Simulation summary

Task: estimate the r2SCAN+rVV10 result for the etch step *Y + *OH + HF(g) → *Y-F + H2O(g) (HF turning OH into H2O; once the site has reacted with 1 HF) on Y$_2$O$_3$(111) (bixbyite, Ia-3, clean surface) (lateral cell size: 1.94 nm²).
Answer: newly formed Y–F bond distance in the product state 2.33 Å